We ran r2SCAN+rVV10 on a Pca2_1 HfO2 (011) slab in vacuum (8 cation layers) (polar axis c, bare) (remark: not checked against measurements; it may have no barrier to the lower form; only metastable) and found that its eff. coordination no., cation layer 7 from the positive-polarization side is 6.2 and its eff. coordination no., cation layer 8 from the positive-polarization side is 5.2.